| Crystal | Case | Theory | Remark | Adsorption energy for molecular (undissociated) adsorption, negative if favourable [eV] |
|---|---|---|---|---|
| amorphous SiO2 with 4.1 OH per 100 Å² of surface | acetic acid adsorbed, 1.45 nm² cell | HSE06-D3(BJ)//r2SCAN+rVV10 | not checked against measurements; one patch of a glass that a learned potential made; the slab has a lower form | -1.12 |